Calculated properties

DFT (r2SCAN) gives monoclinic RbSnH [P2$_{1}$/m] a ⟨d⟩ from the Rb site to its 3 NNs of 2.859 Å.
DFT (r2SCAN) gives monoclinic KRbTl$_{2}$O$_{2}$ [Cm] a ⟨d⟩ from the Rb site to its 3 NNs of 2.812 Å.